Formula; Symmetry; Method; Result
CuV2O6 (copper(II) metavanadate); I4122, #98; r2SCAN meta-GGA; "calculated density 1.45 g/cc; E_coh 5.40 eV/atom"
Mo3Se4Cl4; P3m1, #156; HSE06 hybrid DFT; theoretical band gap Eg 1.50 eV
MgCrAs; P4/nmm, #129; r²SCAN+rVV10; net magnetic moment μ 0.00 μB/atom
Rb2MgCrF6; Cmc21, #36; r²SCAN+U; heat of formation -3.21 eV/atom